- Ta4N3 [I4/mmm], In_i center, vacancy-ordered B1 superstructure: PBEsol on r2SCAN geometries (remark: not checked against measurements) solution energy (against bulk In) 8.51 eV
- TiSi2 [Cmcm], Ni_Ti center, element-rich limits at μ_i = μ_i(pure element) or where a vacancy formation energy reaches zero, other compounds neglected: PBEsol on r2SCAN geometries (remark: not checked against measurements) solution energy (Ti-rich, Ni from bulk Ni) 2.48 eV, solution energy (Si-rich, Ni from bulk Ni) 0.46 eV
- single interstitial Ni atom in a-Si4O5N2, defect charge -1, E_F at mid-gap, mean over cells (lowest-energy site in each): r2SCAN+rVV10 on r2SCAN geometries (remark: not checked against measurements; a learned potential made the glass) solution energy (against bulk Ni) 1.60 eV, solution energy (against a free Ni atom) -3.25 eV
- Zr [P63/mmc], Mn_Zr center: RPBE on r2SCAN geometries (remark: not checked against measurements) solution energy (against bulk Mn) 0.46 eV
- Pd2Si [P-62m], interstitial Na: PBEsol on r2SCAN geometries (remark: not checked against measurements) solution energy (against bulk Na) 1.52 eV
- IrAl [Pm-3m], Cd_Al center: optB86b-vdW on r2SCAN geometries (remark: not checked against measurements) solution energy (against bulk Cd and bulk Al) 2.32 eV